First-principles data

gaseous IrH(PF3)2, name: hydridobis(trifluorophosphine)iridium / binary-encounter-Bethe (BEB) theory on Hartree-Fock orbitals with an ωB97M-V threshold (remark: not checked against measurements; Hartree-Fock's electronic state may differ from DFT's) / total ionization cross section at an incident electron energy of 10 eV 0.306 Å² / total ionization cross section at an incident electron energy of 12 eV 0.934 Å² / total ionization cross section at an incident electron energy of 15 eV 2.15 Å² / total ionization cross section at an incident electron energy of 20 eV 4.32 Å² / total ionization cross section at an incident electron energy of 30 eV 9.07 Å² / total ionization cross section at an incident electron energy of 50 eV 14.0 Å²
amorphous 3:2:1 indium-gallium-zinc oxide, O atom (bonded to 4 In; 2.77 Å from the defect) at interstitial H (charge +1; as a hydroxyl; nearest metals Ga at 2.4 Å, In at 2.6 Å, In at 2.9 Å, In at 2.9 Å and In at 3.1 Å) / HSE06 on r2SCAN geometries (remark: such values missed their lab check; a learned potential made the glass; includes a lasting rearrangement of the glass) / ¹⁷O quadrupole coupling C_Q (eQV_zz/h) -2.31 MHz
initially bare amorphous HfO2, after adsorbing 7.5 HCl per nm², 1.20 nm² cell / HSE06//r2SCAN+rVV10 (remark: a rebuilt layer, which a real surface needn't reach; one patch of a glass that a learned potential made) / highest occupied state of the slab's upper half relative to the vacuum level -7.46 eV / lowest unoccupied state in the upper half of the slab, referenced to the vacuum level -2.96 eV
uncovered Cu(111) vs. NH2/NH-terminated amorphous Si3N4 (4.3 and 4.3 per nm² respectively), initial uptake of tetrakis(tert-butoxo)hafnium after the inhibitor 3-hexyne (100 Pa; a layer with a one-molecule gap in each cell wherever it stays), precursor pressure at the surface 10 Pa / transition-state theory on optB88-vdW//r2SCAN+rVV10 (no better than guessing on published processes) (remark: r2SCAN+rVV10 missed its lab check on sticking probabilities; first steps on ideal surfaces, not a film's selectivity; one patch of a glass that a learned potential made; the limits are for a further step that takes 1 s or no time; the slab has a lower form; this approach missed its lab check on selectivity; uptake on Cu(111) is rough) / lower limit of log_10[R_uptake(Cu(111))/R_uptake(Si3N4)] at 250 °C -3.7 / lower limit of log_10[R_uptake(Cu(111))/R_uptake(Si3N4)] at 350 °C -4.7 / upper estimate of log10 of the uptake rate on Cu(111) relative to Si3N4 at 250 °C -0.7 / upper estimate of log10 of the uptake rate on Cu(111) relative to Si3N4 at 350 °C -0.3